DFT results

crystal & space group & functional & result \\
\hline
RbYBe$_2$Cl$_8$ & R$\bar{3}$ & r2SCAN+rVV10 & ΔE$_f$ -2.14 eV per atom \\
CrNi$_6$Zn$_3$ & P2$_1$/m & r2SCAN & PDOS(E$_F$) of chromium 3d orbitals per eV per atom of Cr 1.16; PDOS(E$_F$) of nickel 3d orbitals per eV per atom of Ni 0.95; PDOS(E$_F$) of zinc 3d orbitals per eV per atom of Zn 0.011 \\